Calculations on MnPt7Si2 (I4/mmm) (-3% uniaxial strain along [001]) with GGA-PBEsol yield a magnetic moment of 0.42 μB per atom. With HSE, we obtain for MnPd2Ag (P4/mmm) (at 16 GPa) a magnetic moment of 1.18 μB per atom. Calculations on Co2NiAl (P4/mmm) with HSEsol yield a magnetic moment of 0.83 μB per atom. With r²SCAN, we obtain for Co2Pt2Ni3 (R3m) a magnetic moment of 0.93 μB per atom. With r²SCAN, we obtain for TaV3O8 (R-3) a magnetic moment of 0.33 μB per atom. With r²SCAN, we obtain for Mn2Ti3GaS8 (R-3m) (at the lattice parameters of Mn2Cr3GaS8) a magnetic moment of 0.90 μB per atom. Calculations on VSiCSn (Pmm2) with LDA yield a magnetic moment of 0.64 μB per atom. With AM05, we obtain for Mg3CoO4 (Cmmm) a magnetic moment of 0.38 μB per atom. With GGA-PBEsol, we obtain for Fe10SnPb (C2/m) a magnetic moment of 1.80 μB per atom. Calculations on Rb2CuNiCl6 (P-3m1) with HSE yield a magnetic moment of 0.30 μB per atom. With r²SCAN, we obtain for MnCo2Fe9 (P4/mmm) (remark: doubtful: it relaxed to a cell whose proportions differ from the given one's by over 8%) a magnetic moment of 2.69 μB per atom. Calculations on Sc5Co4In (P4/mmm) with r²SCAN (remark: doubtful) yield a magnetic moment of 0.16 μB per atom. Calculations on Hf2FeCo6 (C2/m) (+3% biaxial strain in the (010) plane) with GGA-PBEsol yield a magnetic moment of 0.89 μB per atom. With GGA-PBEsol, we obtain for TiNiSn (F-43m) (on the lattice of ZrNiSn) a magnetic moment of 0.00 μB per atom. With GGA-PBEsol, we obtain for NaSr2Fe2N3 (C2/c) (uniaxial strain ∥ [100]: -3%) a magnetic moment of 0.00 μB per atom. Calculations on CoNi3Cu4 (Cmm2) with r²SCAN yield a magnetic moment of 0.44 μB per atom. With r²SCAN, we obtain for Ce2CuRuSi2 (P-4m2) a magnetic moment of 0.45 μB per atom. Calculations on NpIr2 (R-3m) with PBEsol+SOC yield a magnetic moment of 0.00 μB per atom. With HSE, we obtain for BaCaMnCoO5 (I4/mmm) (+2% strain along the [001] axis, no transverse cell relaxation) a magnetic moment of 0.78 μB per atom. Calculations on CoPtCu5 (R3m) (under biaxial strain of +1.2% in the (0001) plane) with GGA-PBEsol yield a magnetic moment of 0.22 μB per atom. Calculations on TlFeMo2O8 (P-3m1) with r²SCAN yield a magnetic moment of 0.42 μB per atom. Calculations on C4H12Br4FeAs (F-43m) (pressure: 3 GPa) with LDA yield a magnetic moment of 0.23 μB per atom. Calculations on infinite-layer CaFeO2 (P4/mmm) (pressure: 4 GPa) with GGA-PBEsol yield a magnetic moment of 0.70 μB per atom. With rSCAN, we obtain for TaMoCo4 (P-3m1) a magnetic moment of 1.18 μB per atom. With GGA-PBEsol, we obtain for Tl4MnSnF12 (R-3m) (under biaxial strain of +1% in the (0001) plane) a magnetic moment of 0.17 μB per atom. With r²SCAN+D3(BJ), we obtain for HfTiBr6 (P-31m) (remark: doubtful: the k-mesh, or the interpolation on it, may be too coarse) a magnetic moment of 0.07 μB per atom. With GGA-PBEsol, we obtain for CaLa2MnO6 (R-3) a magnetic moment of 0.30 μB per atom. Calculations on CrNi2In (Pm-3m) with r²SCAN yield a magnetic moment of 0.71 μB per atom. Calculations on Hf2VS2Se4 (P3m1) with MS1 yield a magnetic moment of 0.12 μB per atom. Calculations on Gd2Cu2AlGa5 (Amm2) with GGA-PBEsol yield a magnetic moment of 1.40 μB per atom. With GGA-PBEsol, we obtain for Mn4FeAl5 (P4/mmm) a magnetic moment of 0.83 μB per atom. Calculations on CrAs2 (Pnn2) with GGA-PBEsol yield a magnetic moment of 0.00 μB per atom.